Simulation summary

r2SCAN meta-GGA run on tetragonal CuZn2AlSe4 (I-42m) finished: piezoelectric stress coefficient e_33 maximized over crystal orientation = 0.05 C m⁻², longitudinal piezoelectric d constant maximised over direction = 0.5 pC/N, max. piezo charge constant d (shear mode) = 1.1 pC/N, unsigned hydrostatic piezo coefficient d_h = 0.0 pC/N, longitudinal g_max = 6.6 mV m/N, maximum thickness-mode electromechanical coupling coefficient k_t² = 0.0 %
r2SCAN+U and HSE06 run on hexagonal Zn2Co3O8 (P6_3mc) finished: piezoelectric stress coefficient e_33 maximized over crystal orientation = 0.12 C m⁻², longitudinal piezoelectric d constant maximised over direction = 0.4 pC/N, max. piezo charge constant d (shear mode) = 0.9 pC/N, unsigned hydrostatic piezo coefficient d_h = 0.8 pC/N, longitudinal g_max = 5.3 mV m/N, maximum thickness-mode electromechanical coupling coefficient k_t² = 0.1 %